{"compound": "Ba12Zr9W2O36", "space_group": "Cmmm", "method": "r²SCAN", "net magnetic moment [μB per atom]": 0.00}
{"compound": "Ti2IrAg2", "space_group": "I4/mmm", "method": "r²SCAN", "net magnetic moment [μB per atom]": 0.00}